Q: What does ωB97M-V/SMD//B3LYP-D4 give for the third transition state in the aqueous cleavage of the Si-C bond of SiF3-CH(SiH3)2 (a cluster model of SiC or SiCO) by OH⁻ (3 further explicit waters, etchant at 1 mol/L, associative path; at this point: 4 H transfers)?
A: The intrinsic atomic orbital charge on the central Si is 2.11 e and the intrinsic atomic orbital charge on the leaving C is -1.31 e.